Computed values

Compound; Space group; Case; Method; Remark; Formation energy [eV atom⁻¹]
tetragonal magnesium germanium nitride; I4̄2d, tetragonal; -; rev-vdW-DF2; doubtful: it includes the strain energy of another functional's geometry; -0.70
orthorhombic CoTaTe₅; Cmcm, orthorhombic; two-dimensional structure, 1 monolayer; GGA-PBEsol; doubtful: it includes the strain energy of another functional's geometry; -0.12
PdSnF6; P-31c; -; GGA-PBEsol; -; -1.85
orthorhombic Ni₅Co₆Ir; Immm, orthorhombic; -; r²SCAN; -; -0.01
tetragonal Cr₅W₄; I4/mmm, tetragonal; -; MACE-MPA-0 (machine-learned potential); -; 0.12
tetragonal Ag₄LaBa₃; P4/mmm, tetragonal; -; r²SCAN; -; -0.23
tetragonal PH₄I; P4/nmm, tetragonal; two-dimensional structure, 1 monolayer; r2SCAN+D3(BJ); -; -0.06
monoclinic W₂NbSe₆; Cm, monoclinic; -; optB88-vdW; doubtful: it includes the strain energy of another functional's geometry; -0.63
trigonal Al₂Si₂P₃Br₃; P31m, trigonal; -; r²SCAN; doubtful: it includes the strain energy of another functional's geometry; -0.51
Ti4CoCu3; I4mm; -; PET-OMat-S (machine-learned potential); -; -0.16
tetragonal ZnPd₂LaMg; I4̄m2, tetragonal; -; HSE; doubtful: it includes the strain energy of another functional's geometry; -0.77
orthorhombic HfTi₃CN₃; Amm2, orthorhombic; -; SevenNet-l3i5 (machine-learned potential); -; -1.56
orthorhombic Al₂In₂PSbAs₂; Cmm2, orthorhombic; -; rSCAN; -; -0.42
tetragonal Be₂SrPAs; I4mm, tetragonal; -; LDA; doubtful: it includes the strain energy of another functional's geometry; -0.68
monoclinic ZnMg₃Te₄; Cm, monoclinic; -; LDA; doubtful: it includes the strain energy of another functional's geometry; -0.71
Co7Pt3; C2/m; -; GGA-PBEsol; -; -0.04